DFT results

According to transition-state theory on HSE06-D3(BJ)//r²SCAN+rVV10, the reaction [C5H7O2]* + HfCp(NMe2)3 → NMe2* + [C5H7O2]Hf(C5H5)(NMe2)2* (HfCp(NMe2)3 = (cyclopentadienyl)tris(dimethylamido)hafnium) at a full inhibitor layer of acetylacetone (enol) (bound by Hacac + OH* → C5H7O2* + H2O; 3.3 per nm²), less one molecule per cell, on amorphous HfO2 with 6.7 OH per nm² (1.19 nm² cell, gas at 10 Pa) (remark: not checked against measurements; a higher saddle may lie on the way; from a constrained structure, not a true saddle; one patch of a glass that a learned potential made; with estimated vibrations) has a log10 of the rate constant from the adsorbed state in s⁻¹ at 250 °C of -14.9.
According to transition-state theory on optB88-vdW//r²SCAN+rVV10, the reaction MoOF3* + H2 → MoHF3(OH)* on O-MoOF3*-bearing amorphous SiO2 surface with 4.1 OH per nm², made by O-H* + MoOF4 → O-MoOF3* + HF (supercell area 1.45 nm², p_gas = 10 Pa) (remark: not checked against measurements; one patch of a glass that a learned potential made; the slab has a lower form; with estimated vibrations) has a log10 of the rate constant from the adsorbed state in s⁻¹ at 250 °C of -13.6.
According to transition-state theory on optB88-vdW//r²SCAN+rVV10, the reaction [C4H10O3P]H* + MoOCl4 → [C4H10O3P]MoOCl3* + HCl at a full inhibitor layer of butylphosphonic acid (bound by BuPO3H2 → PC4H10O3* + ½ H2; 5.4 per nm²) on clean tungsten (110) surface (supercell area 1.48 nm², p_gas = 10 Pa) (remark: not checked against measurements; each molecule is taken to wait as the bound ion; from a constrained structure, not a true saddle; its electronic state is in doubt; the adsorbed precursor is ionized, so this holds only at about one per cell; with estimated vibrations) has a log10 of the rate constant from the adsorbed state in s⁻¹ at 400 °C of -13.2.
At the transition-state theory on HSE06-D3(BJ)//r²SCAN+rVV10 level, the reaction Ru(dmbd)(CO)2* + H2 → RuH(CO)2(dmbd·H)* on amorphous Si3N4 with 4.3 NH2 and 4.3 NH per nm², carrying the product of Ru(dmbd)(CO)3 → Ru(dmbd)(CO)2* + CO (supercell area 1.16 nm², p_gas = 10 Pa) (remark: not checked against measurements; a higher saddle may lie on the way; its edge-sharing tetrahedra may be unusually reactive; one patch of a glass that a learned potential made; the slab has a lower form) shows a log10 of the rate constant from the adsorbed state in s⁻¹ at 250 °C of 2.8.
According to transition-state theory on optB88-vdW//r²SCAN+rVV10, the reaction MoF6 → MoF5* + F* at a full inhibitor layer of butylphosphonic acid (bound by BuPO3H2 + OH* → PC4H10O3* + H2O; 5.4 per nm²) on amorphous Al2O3 with 7.2 OH per nm² (1.11 nm² cell, gas at 10 Pa) (remark: not checked against measurements; from a constrained structure, not a true saddle; one patch of a glass that a learned potential made; the reference layer relaxed to a lower form; the slab has a lower form; with estimated vibrations) has a log10 of the rate constant from the adsorbed state in s⁻¹ at 400 °C of -34.6.
According to transition-state theory on rev-vdW-DF2//r²SCAN+rVV10, the reaction HfCp(NMe2)3 → Hf(C5H5)(NMe2)2* + NMe2* (HfCp(NMe2)3 = (cyclopentadienyl)tris(dimethylamido)hafnium) at a full inhibitor layer of methanethiol (bound by MeSH → CH3S* + ½ H2; 6.3 per nm²), less one molecule per cell, on clean ruthenium (0001) surface (supercell area 1.57 nm², p_gas = 10 Pa) (remark: not checked against measurements; the inhibitors move aside, over an unknown barrier; with estimated vibrations) has a log10 of the rate constant from the adsorbed state in s⁻¹ at 250 °C of -12.3.
According to transition-state theory on HSE06-D3(BJ)//r²SCAN+rVV10, the reaction RuO3(OH)* + H2 → RuHO3* + H2O on Cu2O(100) with 5.6 bridging OH per nm² (a model of copper's native oxide), carrying the product of O-H* + RuO4 → O-RuO3(OH)* (supercell area 1.43 nm², p_gas = 10 Pa) (remark: not checked against measurements; a higher saddle may lie on the way; a lower path may exist; a spin crossing wasn't calculated; its electronic state is in doubt; the precursor's own reaction is doubtful; with estimated vibrations) has a log10 of the rate constant from the adsorbed state in s⁻¹ at 250 °C of -2.0.
According to transition-state theory on rev-vdW-DF2//r²SCAN+rVV10, the reaction HfCl4 → HfCl3* + Cl* at a full inhibitor layer of ethanol (bound by EtOH → C2H5O* + ½ H2; 5.9 per nm²) on bare Mo(110) (1.54 nm² cell, gas at 10 Pa) (remark: not checked against measurements; a higher saddle may lie on the way; from a constrained structure, not a true saddle; includes a rearrangement of the surface; the inhibitors move aside, over an unknown barrier; the top may be a constrained point on the way into the layer; with estimated vibrations) has a log10 of the rate constant from the adsorbed state in s⁻¹ at 250 °C of 2.4.